DFT results

Calculations on vacancy-mediated migration of Mn in NbB2 (P6/mmm, #191) (on the Nb sublattice, in a pair with one Nb vacancy) with DFT (r2SCAN) (remark: this method missed its lab check; the ideal crystal is unstable in this method; an upper bound) yield an activation energy of diffusion at a fixed vacancy concentration of 5.38 eV.

With RPBE ΔSCF on r²SCAN+rVV10 geometries, we obtain for an O atom (bonded to C and Si, and to Ta of the surface; O-C 1.43 Å, O-Si 1.84 Å, O-surface Ta 2.21 Å; one of 2 alike) of intact adsorbed Si(OEt)4 on adsorbate-free cubic-phase TaN(100) with structural distortion (θ = 0.65 nm⁻²) (remark: its lab check passed, but had no case like this; the thin slab distorts; the surface is metastable, as it has a lower form; the slab is probably too thin, so it may be 0.4 eV off; the hole is probably overscreened in this small cell) a core-level O 1s binding energy (from the Fermi level, calibrated to one measured line) of 532.91 eV.

With LAK with a full core hole on r²SCAN geometries, we obtain for an O atom (neighbours Zn at 1.91 Å (which has 4 O), In at 2.08 Å (6 O), In at 2.12 Å (5 O)) in non-crystalline In-Zn oxide of metal composition In:Zn = 2:1 (defect-free quenched configuration #1, spectral broadening 1 eV, measured ZnO peak used as the energy calibration standard) (remark: not checked against measurements; a learned potential made the glass) a peak cross-section of the O K-edge absorption (1st of 3 peaks) of 0.90 Mb, a peak cross-section of the O K-edge absorption (2nd of 3 peaks) of 0.82 Mb and a peak cross-section of the O K-edge absorption (3rd of 3 peaks) of 0.33 Mb.

With r²SCAN + T-matrix and Boltzmann transport, we obtain for interstitial B in wurtzite BeO (P63mc) (charge +3, no free-carrier scattering, 1e20 defects/cm³) (remark: this method missed its lab check on dopants that give free carriers; the defect's scattering is probably a little low) a lattice thermal conductivity at 300 K (perpendicular to c) of 145 W/(m K) and a lattice thermal conductivity at 300 K (along c) of 137 W/(m K).